DFT-r2SCAN predicts that Ca$_2$OP$_2$Sr$_2$ [I4/mmm] (calculated at 600 K) has a median mean free path of heat-carrying phonons of 19 nm, a median group velocity v$_g$ of the heat carriers of 3.3 km/s and a median phonon lifetime (heat-carrying modes) of 5.2 ps.
DFT-r2SCAN predicts that La$_2$MgO$_6$Pt [R$\bar{3}$] (calculated at 300 K) has a median mean free path of heat-carrying phonons of 1.9 nm, a median group velocity v$_g$ of the heat carriers of 2.2 km/s and a median phonon lifetime (heat-carrying modes) of 1.1 ps.
DFT-r2SCAN predicts that AlCr$_3$Se$_8$Zn$_2$ [R$\bar{3}$m] (calculated at 600 K) has a median mean free path of heat-carrying phonons of 52 nm, a median group velocity v$_g$ of the heat carriers of 2.6 km/s and a median phonon lifetime (heat-carrying modes) of 16 ps.
DFT-r2SCAN predicts that Au$_3$P$_{11}$ [Cm] (calculated at 300 K) has a median mean free path of heat-carrying phonons of 3.5 nm, a median group velocity v$_g$ of the heat carriers of 1.6 km/s and a median phonon lifetime (heat-carrying modes) of 2.0 ps.
DFT-r2SCAN gives AsBe$_2$P$_3$Si$_2$ [C2] (calculated at 300 K) a median mean free path of heat-carrying phonons of 560 nm, a median group velocity v$_g$ of the heat carriers of 4.2 km/s and a median phonon lifetime (heat-carrying modes) of 130 ps.
r2SCAN+U gives ZnMnF6 [R-3] (at 600 K) a median mean free path of heat-carrying phonons of 7.9 nm, a median group velocity v$_g$ of the heat carriers of 3.1 km/s and a median phonon lifetime (heat-carrying modes) of 2.8 ps.
r2SCAN+U gives Sr3FeScO6 [R-3c] (at 300 K) a median mean free path of heat-carrying phonons of 20 nm, a median group velocity v$_g$ of the heat carriers of 3.3 km/s and a median phonon lifetime (heat-carrying modes) of 5.4 ps.
DFT-r2SCAN predicts that hexagonal Mn$_3$Sn (calculated at 600 K) has a median mean free path of heat-carrying phonons of 5.3 nm, a median group velocity v$_g$ of the heat carriers of 2.3 km/s and a median phonon lifetime (heat-carrying modes) of 2.5 ps.
DFT-r2SCAN gives AsBePSn [Cc] (calculated at 300 K) a median mean free path of heat-carrying phonons of 460 nm, a median group velocity v$_g$ of the heat carriers of 2.7 km/s and a median phonon lifetime (heat-carrying modes) of 140 ps.
DFT-r2SCAN predicts that AlC$_2$Ti$_3$ MAX phase (calculated at 600 K) has a median mean free path of heat-carrying phonons of 20 nm, a median group velocity v$_g$ of the heat carriers of 3.4 km/s and a median phonon lifetime (heat-carrying modes) of 5.8 ps.
DFT-r2SCAN predicts that As$_2$CuGa$_3$Se$_2$ [P$\bar{4}$m2] (calculated at 300 K) has a median mean free path of heat-carrying phonons of 140 nm, a median group velocity v$_g$ of the heat carriers of 2.3 km/s and a median phonon lifetime (heat-carrying modes) of 55 ps.
r2SCAN+U predicts that Ca2MnRhO6 [P21/m] (at 300 K) has a median mean free path of heat-carrying phonons of 31 nm, a median group velocity v$_g$ of the heat carriers of 3.8 km/s and a median phonon lifetime (heat-carrying modes) of 6.6 ps.